{"formula": "cubic perovskite cesium calcium fluoride", "sg": "Pm-3m", "xc": "GLLB-SC", "remark": "doubtful", "hole mass (harmonic mean over directions) [m_e]": 2.286}
{"formula": "TaAl2 intermetallic", "sg": "P6_222", "xc": "DFT-PBEsol", "volume [Å³ per atom]": 16.5}
{"formula": "cobalt nickel silicide (CoNi4Si10)", "sg": "I4/mmm", "xc": "SevenNet-l3i5 (machine-learned potential)", "remark": "without LO-TO splitting", "top optical phonon [cm⁻¹]": 371}
{"formula": "HfSi4C5", "sg": "P3m1", "xc": "DFT-PBEsol", "density [g/cm³]": 5.134, "mean distance to the nearest neighbour [Å]": 1.916, "lattice constant a [Å]": 3.152, "lattice constant c [Å]": 13.19, "mean distance from the Hf site to its 4 nearest neighbours [Å]": 2.101}
{"formula": "ZnCl2", "sg": "C2/m", "xc": "r2SCAN+rVV10", "calculated band gap [eV]": 4.82}
{"formula": "BaCrSb2", "sg": "I4/mmm", "case": "-0.75% uniaxial strain along [001]", "xc": "PET-OMat-S (machine-learned potential)", "volume [Å³ per atom]": 31.1}
{"formula": "rammelsbergite (nickel diarsenide)", "sg": "Pnnm", "xc": "DFT-PBE", "density of states within about 0.2 eV of the Fermi level [states/eV per atom]": 0.421}
{"formula": "indium gold antimonide (In4AuSb5)", "sg": "R3m", "xc": "vdW-DF", "density of states within about 0.2 eV of the Fermi level [states/eV per atom]": 0.486}